Simulation summary

With r²SCAN, we obtain for La2Mn3Cu9P7 (space group P-6) a colour CIELAB (L*) of 76, a colour CIELAB (a*) of -1, a colour CIELAB (b*) of 2 and a colour CIELAB (C*) of 2.

With r²SCAN, we obtain for Sc8P3NSe3 (space group R-3m) an electrons per atom (filled shells, Se 4p) of 4.8 and a band centre from the Fermi level (filled shells, Se 4p) of -4.72 eV.

Calculations on Ho5Ir3 (space group P63/mcm) with r²SCAN yield a colour CIELAB (L*) of 78, a colour CIELAB (a*) of 4, a colour CIELAB (b*) of 1 and a colour CIELAB (C*) of 4.

Calculations on Y6Au5Ga (space group Immm) with r²SCAN yield a shear modulus of 34.6 GPa, a Young's modulus of 92.1 GPa, a Poisson ratio of 0.33, a density of 9.52 g/cm³, a hydrostatic bulk modulus of 90.1 GPa and a universal anisotropy index of 0.08.

With r²SCAN, we obtain for SrCaCu4Al2 (space group P-6m2) a reflectance (450 nm) of 59 %, a reflectance (550 nm) of 62 %, a reflectance (633 nm) of 63 % and a reflectance (650 nm) of 64 %.

With r2SCAN+U, we obtain for Fe3(SO4)4·2H2O (space group P21/c) an elastic constant (C11) of 130 GPa, an elastic constant (C12) of 29.6 GPa, an elastic constant (C13) of 48.4 GPa, an elastic constant (C22) of 80.4 GPa, an elastic constant (C23) of 27.7 GPa and an elastic constant (C33) of 109 GPa.

With r2SCAN+rVV10, we obtain for 2H-TaSe2 (space group P63/mmc) a shear modulus of 29.7 GPa, a Young's modulus of 73.4 GPa, a Poisson ratio of 0.24, a density of 8.43 g/cm³, a hydrostatic bulk modulus of 34.3 GPa and a universal anisotropy index of 4.4. Experiment gives TaSe2 (P63/mmc) a density of 8.66 g/cm³ (2H). Experiment gives TaSe2 (phase not stated) a bulk modulus of 44 GPa.

With r²SCAN, we obtain for Zr4Al11Ge (space group Pmmm) an interband ε2 (3 eV) of 20 and an interband ε2 (5 eV) of 13.